Calculated properties

| Formula | Space group | Case | Theory | Remark | Result |
|---|---|---|---|---|---|
| substitutional N at the C site near the interface between SiO2 and the polar faces of 4H-SiC | - | 6.4 Å into the 4H-SiC from interface 1, the Si face, (0001), of 4H-SiC against SiO2, at a site bonded to 4 Si, Fermi level at the VBM of 4H-SiC, against N2 molecules and graphite | r²SCAN | one site in one model; not checked against measurements | formation energy (charge +1) -2.26 eV |
| orthorhombic RhSi | Pnma | free-standing [100] nanowire (d = 0.94 nm), 28 atoms per repeat, as Rh14Si14, 300 K, current along the wire | PBEsol on rescaled r²SCAN geometries | not checked against measurements; partly reconstructed from the ideal cut | ballistic conductance 2.32 G₀; ballistic conductance per cross-sectional area 0.262 ×10¹⁵ S/m²; ratio to the bulk's ballistic conductance per area 2.19; ratio to the bulk's conductivity (at the same constant relaxation time) 2.70 |
| amorphous In-Ga-Zn oxide (In:Ga:Zn = 1:3:6) | - | O atom (bonded to 1 Ga and 2 Zn; 2.94 Å from the defect) at interstitial H (charge -1; as a hydroxyl; nearest metals Zn at 2.4 Å, Ga at 2.4 Å, Zn at 2.5 Å, Zn at 2.6 Å and Ga at 2.6 Å) | HSE06 on r²SCAN geometries | such values missed their lab check; a learned potential made the glass; metals trap two of the electrons, and in HSE06 such forms are almost never as stable as charge +1; includes a lasting rearrangement of the glass | quadrupole coupling C_Q of ¹⁷O 4.67 MHz |
| amorphous In-Ga-Zn oxide (In:Ga:Zn = 1:1:2) | - | Zn atom (neighbours O at 1.89, 1.91, 1.98 and 2.38 Å; nearest metal Ga at 2.79 Å; 2.49 Å from the defect) at an O vacancy (charge +2; the missing O was bonded to 4 Zn; nearest metals Zn at 2.2 Å, Zn at 2.5 Å, Zn at 2.6 Å, Ga at 3.3 Å and Ga at 3.6 Å) | HSE06 on r²SCAN geometries | such values missed their lab check; a learned potential made the glass | quadrupole coupling C_Q of ⁶⁷Zn 42.0 MHz; field-gradient asymmetry η 0.42 |
| RuH(PF3)* → RuH* + PF3* on Al/Ru-terminated RuAl(110) | - | - | RPBE//rev-vdW-DF2 | a ligand is bound by another atom than usual; the saddle has no imaginary mode on a rigid slab | activation barrier from the adsorbed reactant 0.05 eV |
| the aqueous oxidation of the Ge-Ge bond of Ge(GeH3)2(OH)-GeH3 (a cluster model of germanium) by H2O2 with F⁻ | - | 3 further explicit waters, etchant at 1 mol/L, its parts already together, multistep oxidation | ωB97M-V/C-PCM//B3LYP-D4 | this method missed its lab check; ωB97M-V's barriers for Ge and SiGe are far above those from measured etch rates | Gibbs energy barrier at 25 °C (largest rise from the reactants or any minimum reached first) 115.6 kJ/mol; log10 of the Eyring rate per bond in s⁻¹ (25 °C, 1 mol/L of preassociated etchant) -7.5 |
| a-In-Ga-O (cation ratio In:Ga = 1:5) | - | Ga atom (with a share of the trapped electrons; neighbours O at 1.89, 1.95 and 1.98 Å; nearest metal Ga at 2.59 Å; 1.41 Å from the defect) at an O vacancy (charge 0; the missing O was bonded to 3 Ga; nearest metals Ga at 1.4 Å, Ga at 1.6 Å, Ga at 2.8 Å, Ga at 3.2 Å and Ga at 3.4 Å) | LAK ΔSCF on r²SCAN geometries | not checked against measurements; a learned potential made the glass | core-level Ga 2p binding-energy shift (relative to its element's mean in the defect-free film) -0.09 eV |
| reaction Ti(CH3)2Cp2* → Ti(cyclo[CCHCHCHCH])(CH3)2(Cp)* + H* on Si-terminated C54-TiSi2(111) precovered with 7.7 CH3 per nm² | - | 1.82 nm² cell | harmonic transition-state theory on RPBE//rev-vdW-DF2 | the surface itself rearranges; may be too fast, as any rise to the separated fragments isn't counted | log10 of the reaction probability per collision from the gas (300 °C, if the layer doesn't block it) -41.1 |
| aqueous conversion of [Co(NO3)2(H2O)4]⁺ (octahedral, singlet, ligand bound by 2 O) to [Co(NO3)2(H2O)3]⁺ (octahedral, singlet, ligand bound by 3 O) | - | balanced by liquid water; ligand, in any protonation state: nitrate | r²SCAN-D4/SMD//B3LYP-D4 with no outer waters | not checked against measurements | standard Gibbs energy change at 25 °C 7.2 kJ/mol |
| monoclinic ZrO2 | - | zirconium-site titanium next to zirconium-site silicon, charge -1, spin 1/2, about C1 symmetry, nucleus: O with 1 Ti at 2.01 Å and 2 Zr at 2.08 to 2.12 Å, 2.01 Å from the atom with the most spin | HSE | - | isotropic ¹⁷O hyperfine coupling a 4.35 MHz; axial ¹⁷O hyperfine coupling b (A∥ = a + 2b) -2.18 MHz; quadrupole coupling eQVzz/h of ¹⁷O -1.16 MHz; field-gradient asymmetry η 0.47; net spin on the atom (in its Voronoi cell) 0.011 electrons; net s spin on the atom (in its PAW sphere) -0.001 electrons |
| amorphous In-Ga-Zn oxide (In:Ga:Zn = 2:3:1) | - | In atom (neighbours O at 2.04, 2.09, 2.09 and 2.20 Å; H at 2.08 Å; nearest metal In at 3.16 Å; 2.08 Å from the defect) at an O vacancy holding one H (charge 0; as H on metal; the missing O was bonded to 3 In; nearest metals In at 2.0 Å, In at 2.1 Å, Ga at 2.4 Å, In at 2.6 Å and Ga at 3.1 Å) | r²SCAN | not checked against measurements; a learned potential made the glass; it may ionize in a larger cell; this method's Ga and In couplings were 30 to 70% too small in two measured radicals; the isotropic part lacks core polarization; this form is never the stable one in HSE06 | isotropic ¹¹⁵In hyperfine coupling 87.2 MHz; principal ¹¹⁵In hyperfine value (smallest in size) 82.8 MHz; principal ¹¹⁵In hyperfine value (middle in size) 83.9 MHz; principal ¹¹⁵In hyperfine value (largest in size) 94.9 MHz |
| wurtzite AlN | - | aluminum-site silicon next to aluminum-site germanium, charge -1, spin 1/2, about Cs symmetry, nucleus: Al with 4 N at 1.87 to 1.90 Å, 5.12 Å from the atom with the most spin, mean of 2 alike | HSE | this charge is never the stable one | quadrupole coupling eQVzz/h of ²⁷Al 2.13 MHz; field-gradient asymmetry η 0.83; net spin on the atom (in its Voronoi cell) 0.006 electrons; net s spin on the atom (in its PAW sphere) 0.002 electrons; net p spin on the atom (in its PAW sphere) 0.002 electrons; net d spin on the atom (in its PAW sphere) 0.001 electrons |
| monoclinic HfO2 | P2_1/c | oxygen vacancy next to hafnium-site scandium, charge +1, on the O site with 3 Hf at 2.04 to 2.14 Å, atom: Sc with 6 O at 2.05 to 2.24 Å, part of the defect | r²SCAN ΔSCF | such values missed their lab check, which had only other elements | core-level Sc 2p binding-energy shift (relative to Sc on Hf's site at charge -1) 0.52 eV; initial-state part of the Sc 2p shift (relative to Sc on Hf's site at charge -1) 0.56 eV; final-state (screening) part of the Sc 2p shift (relative to Sc on Hf's site at charge -1) -0.04 eV |
| α-quartz GeO2 | - | hydrogen interstitial defect next to a hydrogen interstitial defect, charge +1, spin 1/2, about C1 symmetry, nucleus: O with 1 H at 0.98 Å and 2 Ge at 1.80 to 2.19 Å, 2.19 Å from the atom with the most spin | r²SCAN on HSE06 geometries | this charge is never the stable one | quadrupole coupling eQVzz/h of ¹⁷O 7.24 MHz; net spin on the atom (in its Voronoi cell) 0.122 electrons |
| pristine (110) facet of Ta | - | ordered monolayer of the carboxylic acid C7H5F9O2 (R-COOH → RCOO* + ½ H2, R = 1H,1H,2H,2H-perfluorohexyl), 3.26 molecules per nm², 1 per cell | rev-vdW-DF2 | a carboxylate has bent over, and binds through its carbon too | number of gauche bonds in the tails 0 per cell; mean number of bonds to the surface 7 per molecule; mean bond length from the molecule's O to the surface's Ta 2.13 Å; mean bond length from the molecule's C to the surface's Ta 2.60 Å |
| GaN/SiO2 heterostructure formed on the polar surfaces of GaN | - | Ga atom (bonded to 1 O at 1.79 Å and 2 N at 1.84 to 1.85 Å; bonded to the added O; 0.9 Å into the GaN from the interface at the Ga face (0001) of GaN) at a Ga dangling bond (backed by three N) with added O (charge +1; 0.3 Å into the GaN from the interface at the Ga face (0001) of GaN) in a stack | HSE06 ΔSCF | atoms' shifts narrowly missed their lab check; one small model of the interface | core-level Ga 2p binding-energy shift (relative to the same atom without the defect) 1.77 eV |
| HfZrO4 | Cmmm | interstitial Co | HSE | a lower state may be missing; a charge may not be stable; a further charge may be stable; this method missed its lab check | highest stable charge 4 e |
| amorphous SiBCN with 8 at.% H (Si28B24N54C8H10 model) | - | reaction Si-N + CH3OH → Si-OCH3 + H-N of one molecule with one Si-N bond, at one 1.77 Å bond picked for a low transition state, with the attacked Si bonded to 3 N and 1 C, and the leaving N to 1 H, 1 B and 1 Si at angles of 108° and 146° to the bond | PBE0-D3(BJ) on r²SCAN+rVV10 geometries | the same calculation in r2SCAN+rVV10 missed its lab check on reaction energies; the glass is a bond-switching model; other bonds change too; this glass's gap and easiest reactions may be those of defects | reaction energy (from the free gas and the empty glass, negative if favourable) -1.77 eV |
| ZrSi2 | Cmcm | (101) surface, C49 structure, axes c < a < b, 13.0 Å slab, relaxed in the 1×1 cell, a cut that shares one atomic plane's atoms between the two sides, with Si outermost on one side and Zr and Si on the other, on the side cut with Zr and Si outermost, for the Zr atom 0.31 Å below the outermost atom | r²SCAN | may depend on the slab's thickness | outward displacement from the bulk site -0.13 Å; lateral displacement from the bulk site 0.02 Å; Bader charge 1.40 e; shortest Zr-Si distance 2.617 Å |
| gas-phase proton-transfer reaction W(NH2)Br4 + NH3 → W(NH2)2Br3 + HBr | - | - | ωB97M-V on a saddle from the learned potential OrbMol-v2 | not checked against measurements; DFT didn't confirm this saddle; strong spin-orbit coupling is left out | transition-state electronic energy relative to the separated reactants (doublet path) 28.1 kJ/mol |
| a Ge dangling bond (backed by three O) with added Cl near the interface of GeO2 on Ge(001) | - | 3.6 Å into the amorphous GeO2 from interface 2 | HSE | one site in one model; a nearby site is lower; a lower state of another sort isn't counted; the site was built around H, so may be tight; a lower structure may be missing; not checked against measurements | binding energy (positive if bound) relative to a free Cl atom (charge 0 before and after) 3.36 eV; binding energy (positive if bound) relative to a free Cl atom (Fermi level at mid-gap of Ge) 3.36 eV |
| reaction MoH2(Cp)* → MoH(Cp)* + H* on Mo(321) | - | - | harmonic transition-state theory on RPBE//rev-vdW-DF2 | - | log10 of the forward rate constant in s⁻¹ (200 °C) 10.6; log10 of the forward rate constant in s⁻¹ (300 °C) 11.1; log10 of the forward rate constant in s⁻¹ (400 °C) 11.4; log10 of the backward rate constant in s⁻¹ (300 °C, per site at unit coverages) 8.9 |
| bare rutile TiO2(110) | - | ordered monolayer of the thiol C12H23F3S (R-SH → RS* + H*, R = 12,12,12-trifluorododecyl, H* on a surface anion), 3.92 molecules per nm², 3 per cell | r²SCAN+rVV10 on rev-vdW-DF2 geometries | this kind of calculation missed its lab check; sensitive to the slab's thickness; such changes were mostly too negative; not every molecule is bonded to the surface; protons moved, so the layer isn't quite the equation's product | change in work function on coating (the step in the vacuum level, with no band bending) 1.37 eV |
| thermal atomic layer deposition of MoSi2 on the Si-terminated (10-11) surface of hexagonal MoSi2 using MoO2Cl2 followed by SiH3N(CH3)2 | - | doses: 10 Pa for 2 s then 100 Pa for 10 s, with 5 s purges | a mean-field microkinetic model on rev-vdW-DF2 (worse than guessing on published processes) | this model missed its lab check; some by-products' volatility is assumed; saturation is unsure, as dense layers rebuild the surface; no growth of MoSi2, with solid SiO2 favoured; that may be false, as this functional puts deposition too far uphill | net Mo growth per cycle (100 °C) 0.0094 atoms/nm²; net Si growth per cycle (100 °C) 0.0066 atoms/nm²; net Mo growth per cycle (200 °C) 0.00 atoms/nm²; net Si growth per cycle (200 °C) 0.00 atoms/nm²; net Mo growth per cycle (300 °C) 0.00 atoms/nm²; net Si growth per cycle (300 °C) 0.00 atoms/nm² |
| migration of Ca atoms through the bulk rhodium lattice | - | - | r²SCAN | this method missed its lab check | activation energy including any defect formation 3.16 eV |
| ZrN(100) slab, initially bare, with Br surface coverage of 4.8 atoms per square nanometre | - | reaction HBr(g) → Br(surface) + 1/2 H2(g), 0.84 nm² cell | r²SCAN+rVV10 | not checked against measurements | mean reaction energy (from zero up to this coverage) -2.44 eV |
| a-In-Zn-O (cation ratio In:Zn = 1:2) | - | O atom (bonded to 4 Zn; 3.10 Å from the defect) at an O vacancy with one H 3.9 Å away (charge -1; as H on metal; the missing O was bonded to 1 In and 3 Zn; the metals nearest to the vacant site are In at 1.7 Å, Zn at 1.8 Å, In at 2.4 Å, In at 2.5 Å and Zn at 3.2 Å) | r²SCAN | not checked against measurements; a learned potential made the glass; it may ionize in a larger cell; metals trap two of the electrons, and in HSE06 such forms are almost never as stable as charge +1; includes a lasting rearrangement of the glass; without the cell's charged background, about 0.2 eV higher per unit of positive charge; with the core hole its sign may differ | initial-state O 1s binding-energy shift (relative to its element's mean in the defect-free film) 0.12 eV; initial-state O 1s binding-energy shift (relative to the same atom without the defect) -0.18 eV |
| β-Ga2O3 | C2/m | hydrogen interstitial defect next to gallium-site beryllium, in its lowest form at each charge | HSE | the supercell may bias an open shell's anisotropy; not checked against measurements | slope of the formation energy with tensile biaxial strain in the (001) plane (charge +1, Fermi level at the valence band top) 14 meV/%; slope of the formation energy with tensile strain under uniaxial stress along [100] (charge +1, Fermi level at the valence band top) -42 meV/% |
| Si–N bond cleavage by aqueous HF2⁻ in the silicon nitride cluster model SiF3-NHSiH3 | - | 6 further explicit waters, etchant at 1 mol/L, associative path | LC-ωPBE-D3(BJ)/SMD//B3LYP-D4 | this method missed its lab check; the change with temperature is unreliable; rough, as its top isn't a saddle; ωB97M-V's Si-N barriers are far below those from measured etch rates | log10 of the Eyring rate per bond in s⁻¹ (80 °C, 1 mol/L of etchant) 7.2 |
| a-Ga-Zn-O (cation ratio Ga:Zn = 2:1) | - | O atom (of a hydroxyl; neighbours Ga at 1.99 Å (which has 5 O), Ga at 2.01 Å (5 O); H at 0.966 Å; 0.97 Å from the defect) at interstitial H (charge -1; as a hydroxyl; nearest metals Ga at 2.5 Å, Ga at 2.5 Å, Ga at 2.6 Å, Ga at 3.0 Å and Ga at 3.1 Å) | r²SCAN | not checked against measurements; a learned potential made the glass; metals trap two of the electrons; includes a lasting rearrangement of the glass; without the cell's charged background, about 0.2 eV higher per unit of positive charge; with the core hole its sign may differ | initial-state O 1s binding-energy shift (relative to its element's mean in the defect-free film) -0.14 eV; initial-state O 1s binding-energy shift (relative to the same atom without the defect) 0.46 eV |
| MgZn7Se8 | F-43m | Y on Mg's site, an ordered alloy | DD-RSH-CAM | - | distance from the Y atom to its nearest neighbour, Se (charge +1) 2.67 Å; displacement of the Y atom from the lattice site (charge +1) 0.04 Å |
| gaseous GaH2(OH) | - | name: dihydrido(hydroxo)gallium | binary-encounter-Bethe (BEB) theory on G0W0 levels//ωB97X-D3(BJ) | not checked against measurements | total electron-impact ionization cross section at 100 eV 5.87 Å²; total electron-impact ionization cross section at 200 eV 5.02 Å²; total electron-impact ionization cross section at 500 eV 3.26 Å²; total electron-impact ionization cross section at 1000 eV 2.10 Å² |